Calculated properties

- Ni substituting for Rh at the Σ3 (112)[1-10] symmetric tilt grain boundary in CsCl-type RhAl, substituting on the most open Rh site, one solute atom per 0.87 nm²: r²SCAN (remark: not checked against measurements) impurity segregation energy with respect to a substitutional lattice site in bulk RhAl (negative if bound) -0.03 eV